Computed values

p(2×2)-O/Ir(111) (0.25 ML, fcc hollow), O atom (in C3CoNO4; bonded to C; O-C 1.17 Å) of reacted Co(CO)3(NO) (split into C2CoNO3 (on Ir) and CO (on Ir and O)), coverage 0.98 per nm²
functional: r²SCAN+rVV10
remark: other products may be lower
vertical distance above the highest heavy atom of the adsorbate-free surface: 1.7 angstrom

zinc-blende ZnS(110), with one H2S for each top Zn, a third of them split into SH and H, Cl atom (in Cl4Hf; bonded to Hf; Cl-Hf 2.34 Å; one of 2 alike) of reacted HfCl4 (turned into Cl4H2HfS (with H2S from the slab, on S and Zn)), coverage 0.82 per nm²
functional: r²SCAN+rVV10
remark: the surface is metastable, as it has a lower form; other products may be lower
vertical distance above the highest heavy atom of the adsorbate-free surface: 3.1 angstrom

hydroxylated monoclinic HfO2(-111), with 2.3 terminal OH, 2.3 bridging OH and 2.3 H2O per nm², N atom (bonded to 2 C and Hf; N-C 1.45 Å, N-Hf 2.07 Å; one of 2 alike) of intact adsorbed Hf(NMe2)4, coverage 0.76 per nm²
functional: r²SCAN+rVV10
remark: at best metastable, as a reacted form is lower; a bond of the surface opens
vertical distance above the highest heavy atom of the adsorbate-free surface: 3.3 angstrom